Simulation summary

Calculations on SiI3 adsorbed on Mo/Si-terminated tetragonal MoSi2(110) with rev-vdW-DF2 (remark: this method missed its lab check) yield an energy of formation from HI(g), SiH₄(g) and H₂(g) of -4.96 eV. With rev-vdW-DF2, we obtain for cyclo[CCHCHCHCH] adsorbed on Si-terminated MnP-type RhSi(011) (axes b < a < c) precovered with 12.6 Si per nm² (A = 1.58 nm²) (remark: this method missed its lab check on clean surfaces; the surface itself rearranges; the search may have missed a lower arrangement of the layer) a ΔEf [CH₄(g)/H₂(g) reference] of 5.34 eV and an adsorption energy relative to that on the clean surface (positive = destabilized) of -0.23 eV. Calculations on CCN adsorbed on Pt(111) with optB88-vdW//rev-vdW-DF2 (remark: the same calculation in rev-vdW-DF2 missed its lab check) yield an energy of formation from CH₄(g), NH₃(g) and H₂(g) of 3.75 eV. Calculations on near-interfacial In_i defect in an a-HfO₂/a-InGaZn₄O₇ stack (6.0 Å into the amorphous HfO2 from interface 1, bonded to 6 O at charge +3, bonded to 1 Hf + 3 O at charge +1, Fermi level at the VBM of amorphous InGaZn4O7, against tetragonal In) with HISS (remark: one site in one model; not converged with the cell's size; a hybrid's energy for a metal is a doubtful reference; not checked against measurements) yield a defect formation energy E_f for q = +2 of -4.93 eV. Calculations on Al(iPr-amd)I adsorbed on Al-terminated Ni2Al3(10-11) (iPr-amd: N,N'-diisopropylacetamidinate) with rev-vdW-DF2 (remark: this method missed its lab check; some starts fell apart, so it may be short-lived) yield an energy of formation from Al(s), CH₄(g), NH₃(g), HI(g) and H₂(g) of 2.56 eV. With rev-vdW-DF2, we obtain for Co/Si-terminated CoSi₂(110) with adsorbed CH₃CNHCH₂ (remark: this method missed its lab check) an energy of formation from CH₄(g), NH₃(g) and H₂(g) of 2.41 eV. With r2SCAN+rVV10//rev-vdW-DF2, we obtain for Al/Ru-terminated RuAl(110) with adsorbed CHC (remark: the same calculation in rev-vdW-DF2 missed its lab check; the slab's lower magnetic state isn't used) a ΔEf [CH₄(g)/H₂(g) reference] of 2.43 eV. Calculations on interstitial H near the interface of amorphous La2O3 on amorphous SiO2 (1.6 Å into the amorphous La2O3 from interface 1, bonded to 1 La + 1 O at charge +1, bonded to 3 La at charge -1, Fermi level at the VBM of amorphous La2O3, against H2 molecules) with HSE (remark: one site in one model; the H stays a proton, with its electrons on the stack's own atoms; not checked against measurements) yield a defect formation energy E_f for q = 0 of 1.92 eV. With HISS, we obtain for an As vacancy near the interface of pseudomorphic Al0.25Ga0.75As on GaAs(001) (2.1 Å into the Al0.25Ga0.75As from interface 1, at a site bonded to 1 Al + 3 Ga, Fermi level at the VBM of GaAs, against grey As) (remark: one site in one model; not checked against measurements) a defect formation energy E_f for q = +3 of 3.26 eV, a defect formation energy E_f for q = +2 of 3.47 eV, a defect formation energy E_f for q = +1 of 3.47 eV and a defect formation energy E_f for q = 0 of 4.42 eV. With RPBE//rev-vdW-DF2, we obtain for CH2NH2 adsorbed on Si/Ti-terminated Ti5Si3(0001) (remark: the same calculation in rev-vdW-DF2 missed its lab check; the program warned about an electronic state) an energy of formation from CH₄(g), NH₃(g) and H₂(g) of 0.20 eV. Calculations on interstitial hydrogen near the interface of an Al₂O₃ layer on In-terminated InP(001) (0.3 Å into the InP from interface 2, the lower cation-terminated (001) face of InP against Al2O3, bonded to 1 O at charge +1, bonded to 1 O at charge -1, Fermi level at the VBM of InP, against H2 molecules) with HISS (remark: one site in one model; includes a wider rearrangement of the stack; the H stays a proton, with its electrons on the stack's own atoms; not checked against measurements) yield a defect formation energy E_f for q = 0 of 0.27 eV. Calculations on Al(CH3CH(CH2)CH3)(acac) adsorbed on Al/Cu-terminated θ-CuAl2(101) (acac: acetylacetonate) with RPBE//rev-vdW-DF2 (remark: the same calculation in rev-vdW-DF2 missed its lab check) yield a formation energy referenced to solid Al and gas-phase CH₄, H₂O and H₂ of 7.92 eV. Calculations on chlorine interstitial defect in a-In-Ga-O, In/Ga = 1/2 (where at net charge -1 it sits as a chloride ion forming 2.56 Å, 2.56 Å and 2.73 Å Cl–In bonds, electron chemical potential at the CBM, referred to (1/2)Cl₂) with HSE06 (relaxed in HSE06) (remark: a learned potential made the glass; not checked against measurements; one site in one model; includes a lasting rearrangement of the glass) yield an E^f (q = -1) of -0.52 eV. With optB88-vdW//rev-vdW-DF2, we obtain for atomic H adsorbed on Rh(211) precovered with 2.8 CH2CHCH2 per nm² (1.07 nm² cell) (remark: the same calculation in rev-vdW-DF2 missed its lab check on clean surfaces) a formation energy relative to H₂(g) of -0.37 eV and an adsorption energy relative to that on the clean surface (positive = destabilized) of 0.15 eV. With r2SCAN+rVV10//rev-vdW-DF2, we obtain for Rh(CH₂CHCH₂)_ad on the RhAl(110) facet terminated by both Al and Rh in the presence of 11.9 preadsorbed aluminum atoms per nm² (A = 1.01 nm²) (remark: the same calculation in rev-vdW-DF2 missed its lab check on clean surfaces) a reaction energy of formation from solid rhodium, gaseous CH₄ and gaseous H₂ of 0.79 eV. Calculations on H adsorbed on the Al/Co-terminated (110) surface of CoAl with 4.4 preadsorbed O atoms per nm² (A = 0.91 nm²) with optB88-vdW//rev-vdW-DF2 (remark: the same calculation in rev-vdW-DF2 missed its lab check on clean surfaces; the layer rearranges into a lower form than its reference) yield a formation energy relative to H₂(g) of -0.71 eV and an adsorption energy relative to that on the clean surface (positive = destabilized) of -0.03 eV. With HSE, we obtain for V_O in amorphous In-Sc-O (In:Sc = 5:1 at. ratio) (average over 5 sites with 3 In + 1 Sc around the O site, EF at the CBM, relative to ½O₂) (remark: a learned potential made the glass; not checked against measurements; at some sites another trap is over 1 eV lower) an E^f (q = 0) of 3.81 eV. Calculations on BOC(CH₃)(CHC(CH₃)(O))(ads) on Ir(100) with RPBE//rev-vdW-DF2 (remark: the same calculation in rev-vdW-DF2 missed its lab check) yield a formation energy referenced to gas-phase BH₃, H₂O, CH₄ and H₂ of 3.73 eV. Calculations on Al(CH₃)Cl on Al-terminated NiAl(100) with RPBE//rev-vdW-DF2 (remark: the same calculation in rev-vdW-DF2 missed its lab check) yield a formation energy referenced to solid Al and gas-phase CH₄, HCl and H₂ of -1.48 eV. Calculations on the V_O+H complex in a-InSnO with In:Sn = 9:1 (averaged over sites, EF = CBM, ½O₂ and ½H₂ references) with HISS (remark: a learned potential made the glass; not checked against measurements; some of its traps are shallow in r2SCAN, and may ionise in a larger cell; at some sites another trap is over 1 eV lower) yield an E^f (q = -1) of 5.55 eV. Calculations on F on O's site in amorphous InGaZnO4 of low density (4.75 g/cm³) (mean over sites, Fermi level at the conduction band minimum, against ½F2 and ½O2) with HSE (remark: a learned potential made the glass; not checked against measurements; some of its traps are shallow in r2SCAN, and may ionise in a larger cell) yield an E^f (q = -1) of -0.08 eV. With r²SCAN, we obtain for interstitial hydrogen near the interface of a HfO₂ layer on In-terminated InAs(001) (6.2 Å into the InAs from interface 1, the upper cation-terminated (001) face of InAs against HfO2, bonded to 1 As at charge +1, bonded to 1 In at charge -1, Fermi level at the VBM of InAs, against H2 molecules) (remark: one site in one model; not checked against measurements) a defect formation energy E_f for q = +1 of 0.65 eV and a defect formation energy E_f for q = 0 of 1.58 eV. Calculations on interstitial H near the interface of amorphous Al2O3 on amorphous Si3N4 (2.4 Å into the amorphous Si3N4 from interface 2, bonded to 1 N at charge +1, bonded to 1 Si at charge -1, Fermi level at the VBM of amorphous Si3N4, against H2 molecules) with r²SCAN (remark: one site in one model; its depth differs with its charge; not checked against measurements) yield a defect formation energy E_f for q = +1 of -2.41 eV. With RPBE//rev-vdW-DF2, we obtain for atomic hydrogen on the Ni-terminated (100) surface of δ-Ni₂Si (lattice axes b < a < c), precovered with 13.4 Si atoms per nm² (A = 1.05 nm²) (remark: the same calculation in rev-vdW-DF2 missed its lab check on clean surfaces; the surface itself rearranges) a formation energy relative to H₂(g) of -0.63 eV and an adsorption energy relative to that on the clean surface (positive = destabilized) of -0.45 eV. With rev-vdW-DF2, we obtain for Ni(CH2CHCH2)Cp adsorbed on Ni/Si-terminated NiSi(111) precovered with 3.5 CH3 per nm² (1.16 nm² cell) (remark: this method missed its lab check on clean surfaces) a formation energy referenced to the Ni(allyl)Cp molecule in the gas phase of -1.15 eV and an adsorption energy relative to that on the clean surface (positive = destabilized) of 0.78 eV. Calculations on substitutional C on the Si site near the SiO₂/4H-SiC(1-100) interface (2.1 Å into the 4H-SiC from interface 2, at a site bonded to 4 C, Fermi level at the VBM of 4H-SiC, against graphite and Si) with r²SCAN (remark: one site in one model; not checked against measurements) yield a defect formation energy E_f for q = 0 of 3.52 eV. Calculations on SiBr2I adsorbed on Sc/Si-terminated ScSi(010) (axes c < a < b) with RPBE//rev-vdW-DF2 (remark: the same calculation in rev-vdW-DF2 missed its lab check; some starts fell apart, so it may be short-lived) yield a formation energy referenced to gas-phase HBr, SiH₄, HI and H₂ of -3.82 eV. With HISS, we obtain for nitrogen substituting for oxygen near the interface of amorphous Al₂O₃ on amorphous InGaZnO₄ (2.6 Å into the amorphous Al2O3 from interface 2, at a site bonded to 2 Al, Fermi level at the VBM of amorphous InGaZnO4, against N2 molecules and O2 molecules) (remark: one site in one model; includes a wider rearrangement of the stack; not converged with the cell's size; an unsure charge correction; its depth differs with its charge; not checked against measurements) a defect formation energy E_f for q = +4 of -3.33 eV. Calculations on Mo(C₆H₆) adsorbed on Mo(110) with an O precoverage of 11.4 nm⁻² (A = 1.75 nm²) with RPBE//rev-vdW-DF2 (remark: the same calculation in rev-vdW-DF2 missed its lab check on clean surfaces; the layer rearranges into a higher form than its reference, and a lower one may exist; the layer has a lower arrangement that the search missed) yield a reaction energy of formation from solid molybdenum, gaseous CH₄ and gaseous H₂ of 8.04 eV. With RPBE//rev-vdW-DF2, we obtain for Al(MeCp)(CH3) adsorbed on Al-terminated D023-ZrAl3(110) (remark: the same calculation in rev-vdW-DF2 missed its lab check; some starts fell apart, so it may be short-lived) a reaction energy of formation from solid aluminum, gaseous CH₄ and gaseous H₂ of 7.57 eV. With r²SCAN, we obtain for V_O near the HfSiO₄/Si(001) interface (7.4 Å into the amorphous HfSiO4 from interface 2, the lower (001) face of Si against HfSiO4, at a site bonded to 1 Hf + 1 Si, Fermi level at the VBM of Si, against O2 molecules) (remark: one site in one model; not converged with the cell's size; a lower structure may be missing; not checked against measurements) a defect formation energy E_f for q = +2 of 6.23 eV. Calculations on SiF* on Si-terminated tetragonal WSi₂(112) with Cl* preadsorbed at 4.8 nm⁻² (A = 1.24 nm²) with RPBE//rev-vdW-DF2 (remark: the same calculation in rev-vdW-DF2 missed its lab check on clean surfaces) yield an energy of formation from HF(g), SiH₄(g) and H₂(g) of -0.83 eV.